DFT results

Task: estimate the r2SCAN+rVV10 result for the reaction SiH2Cl* → SiHCl* + H* (decomposition of an adsorbed fragment; the group's H moves to a surface Si atom that is two bonds from its site, and its Si atom bonds to a surface Si atom that is two bonds from its site) at the two atoms of one dimer (Si-SiH2Cl and Si-Cl) on otherwise clean Si(001)-2x1 strained in plane by −3.0% (2.22 nm² supercell) (remark: not checked against measurements).
Answer: ΔEr to the product at the lowest-energy site found -0.90 eV

Task: estimate the r²SCAN result for W impurity at the (11-24) symmetric tilt boundary with [1-100] tilt axis in hexagonal close-packed Ru (lowest-energy site, one solute atom per 0.65 nm²).
Answer: shortest W-Ru distance from the solute 2.61 Å, net atomic charge of the W solute (Bader) 0.90 e and Voronoi cell volume of the W solute 15.0 Å³

Task: estimate the DD-r2SCAN result for a vacancy of O next to a vacancy of O in monoclinic HfO2 [P21/c] (in its lowest form at each charge) (remark: the supercell may bias an open shell's anisotropy; not checked against measurements).
Answer: linear strain dependence of the formation energy under in-plane biaxial tension on (001), defect charge +1, Fermi level pinned at the valence band edge 39 meV/% and dE^f/dε under [100] uniaxial tension, charge state +1, EF = EV 35 meV/%

Q: What does r²SCAN give for an O atom (neighbours Ga at 1.83 Å (which has 4 O), Zn at 1.96 Å (4 O), In at 2.13 Å (6 O)) in a-InGaZnO4 (cooling rate 270 K/ps) (quenched sample no. 1, free of defects) (remark: not checked against measurements; a learned potential made the glass)?
A: The initial-state chemical shift of the O 1s binding energy from its mean in the defect-free film is -0.09 eV.

Task: estimate the RPBE//r2SCAN+rVV10 result for the etch step (*O)2SiF2 + MeOH(g) → (*O)SiF2(OCH3) + *OH (MeOH breaking the Si-O back bond; once the site has reacted with 1 HF) on single-silanol-terminated (101) surface of α-cristobalite SiO2 with a hydroxyl density of 4.9 nm⁻² (cell area 1.63 nm²) (remark: r2SCAN+rVV10 missed its lab check on barriers; a higher saddle may lie on the way).
Answer: intrinsic activation barrier (referenced to the adsorbed reactants) 1.61 eV, ETS (relative to separated reactants) 1.22 eV and reverse barrier height 0.63 eV

Q: What does HSE06-D3(BJ)//r2SCAN+rVV10 give for the reaction Mg(HCOO)* + Cl* + HCOOH(g) → Mg(HCOO)2* + HCl(g) at a top Mg atom (originally bonded to 5 Cl) on (10-14) surface of MgCl2 (1.56 nm² supercell) (remark: not checked against measurements)?
A: The ligand uptake energy (negative = exothermic) is -0.08 eV.

Q: What does rev-vdW-DF2 give for N(CH3)2 adsorbed on Mo(321) (supercell area of 1.11 nm²) (remark: a forced packing, past saturation)?
A: The surface work function at 7.2 adsorbates/nm² is 2.79 eV, the mean atoms-in-molecules (Bader) net charge per adsorbate at 7.2 per square nanometre is -0.56 e, the surface work function at 8.1 adsorbates/nm² is 2.75 eV and the mean atoms-in-molecules (Bader) net charge per adsorbate at 8.1 per square nanometre is -0.55 e.

Task: estimate the r2SCAN on r2SCAN+rVV10 geometries result for intact adsorbed CF on Ir(111), with a quarter layer of O in fcc hollows (2×2) (coverage 0.98 per nm²) (remark: at best metastable, as a reacted form is lower; a bond of the surface opens).
Answer: electron work function (EWF) with adsorbate 5.88 eV

Q: What does HSE06 on r2SCAN geometries give for an O atom (bonded to 1 In and 3 Zn; 3.30 Å from the defect) at an O vacancy (charge +2; the missing O was bonded to 1 In, 1 Ga and 1 Zn; nearest metals Zn at 2.4 Å, In at 2.9 Å, Ga at 3.2 Å, Ga at 3.3 Å and Ga at 3.4 Å) in amorphous 1:3:2 indium-gallium-zinc oxide (remark: such values missed their lab check; a learned potential made the glass)?
A: The electric quadrupole coupling constant C_Q of the O-17 nucleus is -2.29 MHz.

Q: What does RPBE give for a supported Pt_3 cluster on bare TiN(100) (unreacted with the surface) (remark: the same calculation in r2SCAN+rVV10 missed its lab check)?
A: The energy of the heaped or upright form less the flat-lying form is -0.02 eV.

Task: estimate the rev-vdW-DF2 result for Cu(110) with one Cu atom 1.2 Å below the surface replaced by Ge (remark: this method missed its lab check on pure metals).
Answer: energy to replace one copper atom with germanium using the elemental solids as reservoirs -0.19 eV and segregation energy relative to the equivalent site 3.7 Å below the surface (negative if this site is favored) -0.25 eV